At the r2SCAN meta-GGA level, the (001) ScAgTe₂ surface (P4̄2₁m, No. 113) (13.7 Å thick) shows a calculated smallest direct gap of 1.094 eV.
At the HISS+SOC level, the (001) YMoN₃ surface (C2/c, No. 15) (8.6 Å thick) shows a calculated smallest direct gap of 2.773 eV.